DFT results

Task: estimate the HSE06 with spin-orbit coupling where it matters, averaged at 300 K, over all directions result for zinc-blende BeS (F-43m).
Answer: direction-averaged hole mass from HSE06 0.77 m₀

Q: What does hybrid DFT (HSE06) give for TeSO5 (P-1)?
A: The calculated bandgap energy is 4.9 eV.

Task: estimate the DFT (r2SCAN) result for AlGaAg2Se4 (I-4).
Answer: clamped-ion permittivity ε∞ computed with the r2SCAN functional 6.84

Q: What does r2SCAN+rVV10 give for In2LiAsSe2 (I-4m2)?
A: The shear modulus μ is 19 GPa and the Young modulus is 49 GPa.

Q: What does r2SCAN+U give for Fe4Mn5O12 (P-1)?
A: The mean atomic volume is 11 Å^3/atom.

Task: estimate the DFT (r2SCAN) result for LaSeS(10-2) (P21/c) (slab: large).
Answer: energy of chlorine adsorption with the regularized-restored SCAN (r²SCAN) functional -1.10 eV

Q: What does DFT (r2SCAN) give for Zn3K2S4 (Ibam)?
A: The total magnetic moment per atom is 0.0 μ_B/atom.

Task: estimate the r2SCAN+U result for V2ZnBa2O8(10-1) (P21/c).
Answer: surface formation energy 0.7 J/m^2

Task: estimate the DD-RSH-CAM result for S2O5F2 (P-421c).
Answer: calculated bandgap difference (lowest direct − fundamental, DD-RSH-CAM) 0.00 eV

Q: What does DFT (PBEsol) give for SnCu2Tl2S4 (Ibam)?
A: The calculated density is 6.59 g cm⁻³, the energy above the convex hull of competing phases is 44 meV atom⁻¹ and the density of states at the Fermi energy is 0.02 per eV per atom.

Q: What does DFT (r2SCAN) give for Ru2B(0001) (P-3m1)?
A: The surface formation energy is 2.2 J/m^2.

Q: What does DFT (r2SCAN) give for rock-salt ScSe (Fm-3m)?
A: The calculated density is 5.06 g cm⁻³, the energy above the convex hull of competing phases is 33 meV atom⁻¹, the E_coh is 5.08 eV/atom and the density of states at the Fermi energy is 0.60 per eV per atom.